Computed values

compound & space group & case & theory & remark & result \\
\hline
reaction CHCHCHCHCH* + O* → CHCHCHCHC* + OH* on the Rh(111) surface & - & - & optB88-vdW//rev-vdW-DF2 & the same calculation in rev-vdW-DF2 missed its lab check & ETS − EIS, with the reactants adsorbed separately as the initial state 1.34 eV \\
gas-phase dissociation InHMeCl⁻ → InHMe + Cl⁻ & - & - & ωB97M-V//ωB97X-D3(BJ) & not checked against measurements & ΔE of dissociation at 0 K 1.63 eV \\
gaseous Ca(O2CH) & - & name: (formato)calcium & PBE0-D3(BJ)//ωB97X-D3(BJ) & not checked against measurements & IP_vert 5.61 eV; IP_ad 5.49 eV; electron affinity (vertical) 0.71 eV; AEA 0.76 eV; first VDE of the corresponding monoanion 0.82 eV \\
the reaction CHNH* → HCN* + H* on Ru(0001) & - & - & RPBE//rev-vdW-DF2 & not checked against measurements & energy change of the surface reaction, each species adsorbed on its own 0.04 eV \\
the reaction SiCl3CH3* → SiCl2CH3* + Cl* on Si-terminated hexagonal MoSi2(10-11) & - & - & r2SCAN+rVV10//rev-vdW-DF2 & not checked against measurements & energy change of the surface reaction, each species adsorbed on its own -0.81 eV \\
beta-Ga2O3 & C2/m & C on O's site, on the O site with 4 Ga neighbours at a mean 2.01 Å, net spin 1 μB at charge -1 and 0 μB at charge -2, in a metastable form at charge -1 & DD-r2SCAN & such values missed their lab check & E(q = -1, Req of q = -2) − E(q = -1, Req of q = -1) 1.12 eV; Huang–Rhys factor in charge state -1, starting from the geometry of charge state -2 26; effective phonon energy at charge -1, -1/-2 configuration coordinate 36 meV; E(q = -2, Req of q = -1) − E(q = -2, Req of q = -2) 1.25 eV; Huang–Rhys factor in charge state -2, starting from the geometry of charge state -1 26; effective phonon energy at charge -2, -1/-2 configuration coordinate 42 meV \\
one Mn adatom on free-standing graphene with an isolated C vacancy at a biaxial tensile strain of 4% & - & at the transition state for crossing the sheet & r2SCAN+rVV10 & - & distance from the sheet's mid-plane 0.00 Å; electrons lost by Mn according to Bader charge analysis 1.11 e; atomic moment of manganese by Hirshfeld analysis 2.78 Bohr magnetons; net magnetic moment (spin) 3 Bohr magnetons; d_min(Mn–C) 1.77 Å; structural deformation energy of the sheet 0.40 eV \\
interstitial O2 molecule in amorphous In-Ga-Zn oxide (In:Ga:Zn = 1:1:2) & - & site: beside a void, form at q = 0: triplet O2, metal bonds: none on either O, EC − EF = 0 eV, reference: O2(g) & DFT (r2SCAN) & a learned potential made the glass; not checked against measurements, and a related check on crystals missed; without dispersion; one site in one model & E_form, charge state 0 0.83 eV; E_form, charge state -1 0.71 eV; E_form, charge state -2 0.51 eV \\